DFT results

Ca₃Cu₄ intermetallic (#148), neutral N in an interstitial position, 28-site supercell, μ_Cu at the Cu-rich limit | PET-OMat-S (machine-learned potential) | defect formation enthalpy ΔHf -0.57 eV
potassium sodium cadmium fluoride K₂NaCdF₆ (#87), neutral F vacancy (2-fold site), 30-atom supercell, elemental reference states | PET-MAD-S 1.6 (machine-learned potential) | defect formation enthalpy ΔHf 1.18 eV
magnesium zinc oxide MgZn₇O₈ (#12), neutral O vacancy (site 2 of 4), 48-atom supercell, elemental reference states | r²SCAN | defect formation enthalpy ΔHf 4.94 eV
YZnAsO (R-3m), neutral Y vacancy, 32-atom cell, from the pure elements | r2SCAN+D3(BJ) | defect formation enthalpy ΔHf 7.52 eV
palladium rhodium sulfide PdRh₂S₄ (#141), neutral Rh antisite on the S site, 28-atom supercell, elemental reference states | r²SCAN | defect formation enthalpy ΔHf 3.25 eV
strontium cadmium germanide SrCd₂Ge₂ (#139), neutral C in an interstitial position, 25-atom supercell, elemental reference states | HSE (remark: doubtful: it includes the strain energy of another functional's geometry) | defect formation enthalpy ΔHf 3.14 eV
Mg₂TiSn intermetallic (#123), neutral N in an interstitial position, 32-atom supercell, elemental reference states | r²SCAN | defect formation enthalpy ΔHf -2.41 eV
La₈As₃PSe₄ (#166), neutral P antisite on the As site, 32-atom supercell, elemental reference states | r²SCAN | defect formation enthalpy ΔHf -0.06 eV
Mo₅Se₈Te₂, neutral Se vacancy (site 7 of 8) in a sheet, 30-atom supercell, elemental reference states | PET-OMAD-S (machine-learned potential) | defect formation enthalpy ΔHf 2.86 eV
magnesium indium vanadium chloride MgInVCl₆ (#149), neutral native vanadium interstitial, 27-atom supercell, elemental reference states | DFT-LDA (remark: doubtful: it includes the strain energy of another functional's geometry) | defect formation enthalpy ΔHf -0.27 eV
RhPd₃ intermetallic (#221), neutral Rh vacancy, 32-site supercell, μ_Rh at the Rh-rich limit | HSE (remark: doubtful: it includes the strain energy of another functional's geometry) | defect formation enthalpy ΔHf 1.06 eV
barium scandium iridium oxide BaScIrO₆ (#149), neutral native Ir interstitial, 27-atom supercell, elemental reference states | DFT-LDA (remark: doubtful: it includes the strain energy of another functional's geometry) | defect formation enthalpy ΔHf -0.82 eV